Task: estimate the rev-vdW-DF2 result for TaSe2 (R-3m).
Answer: softest optical mode frequency at q = 0 (negative if unstable) 148.2 cm-1

Task: estimate the PBEsol result for ZrTi3Si2Ge2 (Pm).
Answer: softest optical mode frequency at q = 0 (negative if unstable) 123.0 cm-1, EPC constant λ 0.146 and 300 K electron mean free path 13.86 nm

Task: estimate the PBEsol result for In2Al2AsSb3 (R3m).
Answer: softest optical mode frequency at q = 0 (negative if unstable) 28.35 cm-1

Task: estimate the PET-MAD-S 1.6 (machine-learned potential) result for Ca2AuO2Br (R-3m).
Answer: softest optical mode frequency at q = 0 (negative if unstable) 73.71 cm-1, average κL at room temperature 5.440 W/mK, κL perpendicular to c at room temperature 6.124 W/mK, c-axis phonon thermal conductivity κph at room temperature 4.071 W/mK and average κL at room temperature (isotopically pure) 5.500 W/mK

Q: What does PBEsol give for RbKSb2S4 (C2)?
A: The softest optical mode frequency at q = 0 (negative if unstable) is 42.27 cm-1, the mean high-frequency relative permittivity is 5.481 and the long-wavelength index of refraction (isotropic average) is 2.341.

Task: estimate the optB88-vdW result for Ag2RhO2F (P-3m1).
Answer: softest optical mode frequency at q = 0 (negative if unstable) -44.58 cm-1

Q: What does r²SCAN give for In3Ga3Sb2P4 (Cm)?
A: The softest optical mode frequency at q = 0 (negative if unstable) is 35.12 cm-1.

Q: What does optB88-vdW give for CsLi5Bi2 (P3m1)?
A: The softest optical mode frequency at q = 0 (negative if unstable) is 19.10 cm-1.